## rutile titania in P42/mnm, no. 136, point defect Ni_{i}
HSE results
nearest-neighbour Ni–O distance, charge state +4: 1.80 Å
nearest-neighbour Ni–O distance, charge state +3: 1.78 Å
nearest-neighbour Ni–O distance, charge state +2: 1.89 Å
nearest-neighbour Ni–O distance, charge state +1: 1.88 Å
nearest-neighbour Ni–O distance, charge state 0: 1.89 Å

## tetragonal barium titanium oxide in P4mm, no. 99, point defect Ni_{Ti}
DD-RSH-CAM results
remark: the perfect host is probably unstable at 0 K; this charge state isn't settled
nearest-neighbour Ni–O distance, charge state -4: 2.08 Å
displacement of Ni from the lattice site in charge state -4: 0.08 Å

## monoclinic zirconium oxide, point defect Ni_{i}
HSE results
nearest-neighbour Ni–O distance, charge state +3: 1.78 Å
nearest-neighbour Ni–O distance, charge state +2: 1.84 Å
nearest-neighbour Ni–O distance, charge state +1: 1.97 Å
nearest-neighbour Ni–O distance, charge state 0: 1.87 Å